Computed values

Q: What does HSE06@PBE give for gamma-Ge3N4 (Fd-3m)?
A: The computed electronic band gap is 3.10 eV.